Computed values

- monoclinic zirconia (space group P21/c), Ru substituting for Zr (Ru(Zr)), N↑ − N↓ equivalent to 3 μB at q = +1 and 2 μB at q = 0: HSE06 + one-dimensional multiphonon theory (remark: the host also self-traps holes; such values missed their lab check badly, and real capture can be far faster) direct non-radiative multiphonon capture cross-section for holes at 300 K, defect initially in charge state 0 3.7e-19 cm², direct non-radiative multiphonon capture cross-section for holes at 150 K, defect initially in charge state 0 2.2e-19 cm², direct non-radiative multiphonon capture cross-section for holes at 450 K, defect initially in charge state 0 9e-19 cm², nonradiative hole capture coefficient at 300 K, direct multiphonon emission, for a centre initially in charge state 0 2.4e-12 cm³/s, apparent activation energy E_σ for hole capture at charge 0, from the cross-section near 300 K 0.04 eV
- amorphous In-Ga-O with In:Ga = 1:1, In atom (neighbours O at 2.13, 2.14, 2.14, 2.15, 2.21 and 2.42 Å; nearest metal Ga at 2.93 Å; 4.98 Å from the defect) at an O vacancy (charge +1; the missing O was bonded to 1 In and 2 Ga; nearest metals Ga at 1.7 Å, In at 1.9 Å, Ga at 2.5 Å, Ga at 3.3 Å and In at 3.4 Å): LAK on r²SCAN geometries (remark: not checked against measurements; a learned potential made the glass; the isotropic part lacks core polarization; this form is never the stable one in HSE06) Fermi contact term for ¹¹⁵In 48.0 MHz, ¹¹⁵In hyperfine interaction along the principal axis of weakest coupling 45.9 MHz, middle eigenvalue of the In-115 hyperfine matrix (ordered by magnitude) 46.2 MHz, ¹¹⁵In hyperfine interaction along the principal axis of strongest coupling 52.0 MHz
- B3 aluminum phosphide, Si substituting for P (Si(P)), [defect] = 1×10²⁰ cm⁻³, q = -1, ignoring scattering from mobile carriers: HSE06 (partly with r²SCAN force constants) + T-matrix and Boltzmann transport (remark: the same calculation in r2SCAN missed its lab check on dopants that give free carriers; the change in the bonds probably reaches beyond the atoms calculated) lattice thermal conductivity at 300 K with defect scattering from the mass difference only 105 W/m-K
- C54 titanium disilicide (space group Fddd), r2SCAN-relaxed structure, a < b < c: LAK + Boltzmann transport with a constant mean free path (remark: the same calculation in r2SCAN missed its lab check; the mean Hall coefficient's sign depends on the scattering that is assumed) normal Hall coefficient at 295 K (low field along a, negative for n-type conduction) 1.97 ×10⁻¹⁰ m³/C, ordinary R_H (B ∥ b, B → 0, 295 K) 1.60 ×10⁻¹⁰ m³/C, R_H (ordinary, B → 0, B ∥ c, T = 295 K, negative if electron-like) 2.17 ×10⁻¹⁰ m³/C, ordinary ⟨R_H⟩ (295 K, B → 0, orientation average) 1.92 ×10⁻¹⁰ m³/C
- hydroxyl-covered monoclinic HfO2(-111) with OH densities of 2.3 nm⁻² (terminal) and 2.3 nm⁻² (bridging), C atom (bonded to 3 H and C; one of 3 alike) of intact adsorbed NEt3, θ = 0.76 nm⁻²: r²SCAN ΔSCF on r²SCAN+rVV10 geometries (remark: not checked against measurements) core-level C 1s binding-energy shift (relative to C bonded to 3 H and C in gaseous NEt3) -0.08 eV, initial-state part of the C 1s shift (relative to C bonded to 3 H and C in gaseous NEt3) 0.85 eV, final-state (screening) part of the C 1s shift (relative to C bonded to 3 H and C in gaseous NEt3) -0.93 eV
- wurtzite gallium nitride, Au substituting for Ga (Au(Ga)), defect charge +1, spin moment 3 μ_B, concentration 1·10²⁰ cm⁻³, neglecting scattering by free electrons and holes: r²SCAN + T-matrix and Boltzmann transport (remark: this method missed its lab check on dopants that give free carriers; the defect's scattering is probably a little low; leaves out scattering by the defect's spin or reorientation) phonon thermal conductivity normal to the c-axis at 300 K 86.9 W/m-K, c-axis lattice thermal conductivity κ_L at 300 K 86.5 W/m-K
- isolated neutral Mg–Mo atom pair, lowest-energy state found, classical scattering from the repulsive branch, Mg incident on Mo at rest, as a function of laboratory energy: scalar-relativistic r²SCAN (remark: not checked against measurements) stopping cross section due to elastic nuclear collisions at 125 eV 149 eV Å², stopping cross section due to elastic nuclear collisions at 376 eV 252 eV Å², stopping cross section due to elastic nuclear collisions at 1253 eV 406 eV Å², stopping cross section due to elastic nuclear collisions at 3760 eV 575 eV Å²
- wurtzite AlN with Zn on 8.33% of the cation sites and Si on 8.33% of the cation sites, (0001) film at +1% biaxial strain, one quasi-random Al40Zn4Si4N48 cell, single domain: r²SCAN+rVV10 clamped-ion e33 -0.43 C/m², internal-strain term of e33 2.02 C/m², clamped-ion elastic modulus C33 463 GPa
- reaction SiClI* → SiCl* + I* on Si-terminated ZrSi2(021) (axes c < a < b): harmonic transition-state theory on RPBE//rev-vdW-DF2 log10 of the forward rate constant in s⁻¹ at 200 °C 9.8, log10 of the forward rate constant in s⁻¹ at 300 °C 10.3, log10 of the forward rate constant in s⁻¹ at 400 °C 10.6, lg(k_rev/s⁻¹) at 300 °C, site-normalised, unit coverages 1.8
- gas-phase ion-pair formation e⁻ + InMe2(iPr) → InMe2⁻ + iPr⁺ + e⁻: PBE0-D3(BJ)//ωB97X-D3(BJ) (remark: not checked against measurements) reaction threshold energy from thermochemistry at 0 K 8.34 eV
- tungsten (space group Im-3m), interstitial nitrogen atom at the 1/2⟨111⟩ screw dislocation, b = 1/2⟨111⟩, ξ ∥ ⟨111⟩, defect repeated periodically every 8.2 Å along the line: PBEsol (remark: the same calculation in r2SCAN missed its lab check) dislocation binding energy E_b (E_b > 0 means attraction) 1.81 eV
- gas-phase bond fission of RhCl(CO)2 yielding Rh(CO)2 + Cl: PBE0-D3(BJ)//ωB97X-D3(BJ) (remark: not checked against measurements) BDE(0 K) 3.68 eV